Calculated properties

Within r2SCAN+U, Rb₃Pb₂CoF₉ in P-3m1 is found to have a net magnetization of 0.0 μB per atom.
CoPd4Pt in C2/m was studied in r²SCAN, where its net magnetization equals 0.6 μB per atom.
Ce₄NS₃Cl₃ in Cmc2₁ was studied in r²SCAN, where its net magnetization equals 0.2 μB per atom.
Within r2SCAN+rVV10, FeV5Te12 in P21/m is found to have a net magnetization of 0.5 μB per atom.
CuN₄O₁₀ in P2₁/m was studied in r2SCAN+U+rVV10, where its net magnetization equals 0.0 μB per atom.
RbPdI₂Br₆ in P1 was studied in r2SCAN+rVV10, where its net magnetization equals 0.0 μB per atom.
K₂ClF₆ in C2/m was studied in r²SCAN, where its net magnetization equals 0.0 μB per atom.
Within r²SCAN, V₅W₄Zn in P4/mmm is found to have a net magnetization of 0.0 μB per atom.
MnPS₃ in R-3 was studied in r2SCAN+rVV10, where its net magnetization equals 0.0 μB per atom.
Within r2SCAN+U, CuMg₁₄VO₁₆ in Pmmm is found to have a net magnetization of 0.1 μB per atom.
Y3Sc2Zn3 in Immm was studied in r²SCAN, where its net magnetization equals 0.0 μB per atom.
Within r²SCAN, Na₃Ba(NO₃)₄ in R32 is found to have a net magnetization of 0.1 μB per atom.
CaNi2O4 in C2/c was studied in r2SCAN+U, where its net magnetization equals 0.0 μB per atom.
Within r2SCAN+rVV10, Rb₂TcBr₅Cl in I4mm is found to have a net magnetization of 0.0 μB per atom.
RbNiPaTe₄ in P2₁/m was studied in r2SCAN+rVV10, where its net magnetization equals 0.0 μB per atom.
MnPtSe₄ in P2/m was studied in r2SCAN+rVV10, where its net magnetization equals 0.0 μB per atom.